compound	space group	case	method	D(E) averaged from about 0.4 eV below to about 0.4 eV above EF [states/eV per atom]
D022 TiAl₃	I4/mmm, No. 139	titanium-site antimony (Sb(Ti)), 20% Sb	r2SCAN+D3(BJ)	0.370